r²SCAN predicts that Ca4Sn4O11 in No. 1 has a heat of formation of -2.4 eV atom⁻¹.